DFT results

According to PBEsol, Ag7CuP4 (P-43m, cubic) has an electronic density of states near the Fermi level (within about 0.4 eV) of 0.410 states/eV per atom, a G_Hill of 28.99 GPa, an aggregate Young's modulus Y (VRH) of 79.60 GPa, a highest zone-center phonon frequency of the computed cell of 285.6 1/cm, an alloy formation enthalpy from the Fm-3m parent compounds Cu2P and Ag2P of 22.17 meV per atom and a Poisson's ratio from the Hill-averaged bulk and shear moduli of 0.373.
According to vdW-DF-C09, Rh2FeTi3 (P4/mmm, tetragonal) has an electronic density of states near the Fermi level (within about 0.4 eV) of 0.923 states/eV per atom.
According to r2SCAN, ZnAg2Ca2Sr (C2/m, monoclinic) has an electronic density of states near the Fermi level (within about 0.4 eV) of 0.702 states/eV per atom, a highest zone-center phonon frequency of the computed cell of 179.0 1/cm and an alloy formation enthalpy from the Cmmm parent compounds Ca3Ag2Zn and Sr3Ag2Zn of 15.10 meV per atom.
At the LDA level, TiSnS2Se2 (P1) (remark: doubtful) shows an electronic density of states near the Fermi level (within about 0.4 eV) of 0.322 states/eV per atom.
According to optB88-vdW, tungsten dioxide (Fm-3m, cubic) has an electronic density of states near the Fermi level (within about 0.4 eV) of 1.308 states/eV per atom.
According to rVV10, TiZrPSe2 (P2/m, monoclinic) has an electronic density of states near the Fermi level (within about 0.4 eV) of 0.418 states/eV per atom, a G_Hill of 28.96 GPa, an aggregate Young's modulus Y (VRH) of 73.22 GPa, a highest zone-center phonon frequency of the computed cell of 373.5 1/cm, an alloy formation enthalpy from the R-3m parent compounds Ti2PSe2 and Zr2PSe2 of 24.66 meV per atom and a Poisson's ratio from the Hill-averaged bulk and shear moduli of 0.264.
According to optPBE-vdW, Sn3Cd5Se8 (R-3m, rhombohedral) has an electronic density of states near the Fermi level (within about 0.4 eV) of 0.159 states/eV per atom.
At the HSE06 level, Pd8Pt2NbTa (C2/m, monoclinic) (+1.5% strain applied along the [100] axis) shows an electronic density of states near the Fermi level (within about 0.4 eV) of 0.414 states/eV per atom, an E(ε) − E(0) of 2.016 meV per atom and a uniaxial stress σ (positive in tension) of 2.587 GPa.